Simulation summary

B2GP-PLYP-D3(BJ)//ωB97X-D3(BJ) run on gas-phase ion-pair formation e⁻ + AlH(OtBu) → AlH⁻ + OtBu⁺ (rearranged) + e⁻ (remark: not checked against measurements) finished: thermochemical threshold energy at 0 K = 9.31 eV
PBE0-D3(BJ)//ωB97X-D3(BJ) run on gas-phase ion-pair formation e⁻ + Pt(acac)2 → Pt(acac)⁺ + acac⁻ + e⁻, acac: acetylacetonato (remark: not checked against measurements) finished: thermochemical threshold energy at 0 K = 9.08 eV
r2SCAN-D4//ωB97X-D3(BJ) run on gas-phase dissociative electron attachment e⁻ + Sn(tBu)(NMe2)2 → Sn(NMe2)2⁻ + tBu (remark: not checked against measurements) finished: thermochemical threshold energy at 0 K = -0.08 eV
CCSD(T)//ωB97X-D3(BJ) run on electron-impact cracking of CrO2Br2 gas to CrOBr2⁺ + O + 2e⁻ (remark: not checked against measurements; some of this molecule's thresholds have a large triples correction) finished: thermochemical threshold energy at 0 K = 14.65 eV